Task: estimate the r2SCAN+rVV10//rev-vdW-DF2 result for gaseous Al2(NMe2)4(Me)2 in the saturated vapor over solid Al2(NMe2)4(Me)2 (molecular crystal, space group P21/c, 4 formula units per primitive cell, hypothetical packing copied from the Ga analogue, an ordered model of a disordered crystal) (remark: the same calculation in rev-vdW-DF2 missed its lab check on differences between like compounds; melting and decomposition are ignored).
Answer: mole fraction x at the 1 Torr vapor-pressure temperature 1